Simulation summary

shorted metal-ferroelectric-metal structure of Pca2_1 ZrO2(001) with Ti-terminated TiN(111) as top and bottom electrodes, 8 cation planes thick, rock-salt TiN strained to fit the film, abrupt single-domain model, polarization counted from cubic fluorite, with 1/2 O added and 1/2 H added for each outermost cation at its top interface, polarized toward the top interface by LDA on r2SCAN+rVV10 geometries (remark: not checked against measurements; includes any change in the interface's reconstruction) → hydroxylation energy of the stoichiometric interface relative to O2 and H2 at 0 K, uncorrected -6.63 eV per OH added
shorted metal-ferroelectric-metal structure of Pca2_1 HfO2(001) with Ti-terminated TiN(111) as top and bottom electrodes, 8 cation planes thick, rock-salt TiN strained to fit the film, abrupt single-domain model, polarization counted from cubic fluorite, with 1/2 O added and 1/2 H added for each outermost cation at its top interface, polarized away from the top interface by r2SCAN+rVV10 (remark: not checked against measurements; includes any change in the interface's reconstruction) → hydroxylation energy of the stoichiometric interface relative to O2 and H2 at 0 K, uncorrected -6.12 eV per OH added